Computed values

Q: What does HSE06 give for ordered Hf0.5Zr0.5RhSb (#160) (remark: doubtful: it includes the strain energy of another functional's geometry)?
A: The formation energy is -1.26 eV per atom.

Task: estimate the r2SCAN result for CrNiSe2 (#162) (remark: not the ground state; doubtful).
Answer: formation energy -0.49 eV per atom

Q: What does PET-OMAD-S (machine-learned potential) give for Heusler InLaAg2?
A: The formation energy is -0.31 eV per atom.

Task: estimate the r2SCAN+D3(BJ) result for Na2CuAsS4 (#121) (remark: doubtful: it includes the strain energy of another functional's geometry).
Answer: formation energy -0.66 eV per atom

Task: estimate the PBEsol result for Co2TaSi3 (P-4m2).
Answer: formation energy -0.53 eV per atom

Task: estimate the r2SCAN+rVV10 result for BaNiZn (P63/mmc).
Answer: formation energy -0.05 eV per atom

Q: What does HSE06 give for Mo2PtRh (#123) (remark: doubtful: it includes the strain energy of another functional's geometry)?
A: The formation energy is -0.28 eV per atom.

Task: estimate the HSE06 result for Sc2AlN3 (#63).
Answer: formation energy -1.73 eV per atom

Task: estimate the HSE06 result for Mo2CuGa (#47).
Answer: formation energy 0.12 eV per atom

Task: estimate the RPA@r2SCAN result for PdO2 (#166).
Answer: formation energy -0.35 eV per atom

Task: estimate the PBEsol result for LaInO3 (#167).
Answer: formation energy -2.57 eV per atom

Q: What does SOGGA give for Al5P3NSb (#160)?
A: The formation energy is -0.30 eV per atom.